First-principles data

[rev-vdW-DF2] lone O adatom on free-standing phosphorene-like (puckered) monolayer SnSe (remark: the same atoms are lower as another defect; an unsure charge correction; its spin or shape changed in this method; such values missed their lab check): (0/-2) transition level above the valence band = 0.58 eV, (0/-2) transition level below the conduction band = 0.44 eV, absolute (0/-2) transition level (vacuum level = 0) = -3.96 eV